F-covered SiO2(0001) (α-quartz, 9.7 F/nm²), etch step (*O)SiF3 + *Si-F → *O-*Si + SiF4(g) (SiF4 leaving, with a neighbour's F; once the site has reacted with 1 HF), 1.44 nm² cell by HSE06-D3(BJ)//r²SCAN+rVV10 (remark: one edge is a state of the slab's back) => theoretical energy gap Eg of the thin slab with its surface states prior to the reaction 7.74 eV, highest occupied level of the slab relative to the vacuum level before reaction -10.19 eV, E_LUMO − E_vac of the slab before reaction -2.46 eV, theoretical electronic gap of the thin slab model at the TS geometry, counting surface states 7.67 eV, theoretical Eg (thin slab with surface states, after the step, any gaseous product desorbed) 7.61 eV, highest occupied energy level of the slab relative to vacuum after the reaction step and removal of any gaseous product -9.95 eV
F/Ge(100)-(2×1) with F-Ge-Ge-F dimers, etch step (*Ge)GeF3 + F2(g) → *GeF + GeF4(g) (F2 breaking the last Ge-Ge back bond; once the site has reacted with 2 F2), 1.28 nm² cell by HSE06-D3(BJ)//r²SCAN+rVV10 (remark: its k-points omit Γ, so the gap may be too wide; may include the relief of strain in an etched pit) => theoretical Eg (thin slab with surface states, after the step, any gaseous product desorbed) 1.82 eV, highest occupied energy level of the slab relative to vacuum after the reaction step and removal of any gaseous product -7.64 eV, E_LUMO of the reacted slab (E_vac = 0, any gas product removed) -5.82 eV